Simulation summary

PBEsol on rescaled r²SCAN geometries run on Ru in P6₃/mmc, no. 194, Mo-F pair (Mo on Ru's site and F off-centre on a vacant Ru site), 96-atom host supercell (remark: not checked against measurements; may include binding to the vacancy beside F; the interaction reaches far, so further shells and periodic images may matter; only an order of magnitude, with no vibrational entropy) finished: log10 of the equilibrium pairing constant (the pairs' concentration over the product of the lone atoms', all per host atom, in dilute solution at 100 °C) = 6.5, log10 of the equilibrium pairing constant (the pairs' concentration over the product of the lone atoms', all per host atom, in dilute solution at 400 °C) = 3.8
RPBE on rescaled r²SCAN geometries run on Cu in Fm-3m, no. 225, Co-Mn pair (Co on Cu's site and Mn on Cu's site), 108-atom host supercell (remark: not checked against measurements; only an order of magnitude, with no vibrational entropy) finished: log10 of the equilibrium pairing constant (the pairs' concentration over the product of the lone atoms', all per host atom, in dilute solution at 100 °C) = 3.2, log10 of the equilibrium pairing constant (the pairs' concentration over the product of the lone atoms', all per host atom, in dilute solution at 400 °C) = 2.4
RPBE on rescaled r²SCAN geometries run on Mo in Im-3m, no. 229, Ru-F pair (Ru on Mo's site and F off-centre on a vacant Mo site), 108-atom host supercell (remark: not checked against measurements; may include binding to the vacancy beside F; only an order of magnitude, with no vibrational entropy) finished: log10 of the equilibrium pairing constant (the pairs' concentration over the product of the lone atoms', all per host atom, in dilute solution at 100 °C) = 5.8, log10 of the equilibrium pairing constant (the pairs' concentration over the product of the lone atoms', all per host atom, in dilute solution at 400 °C) = 3.6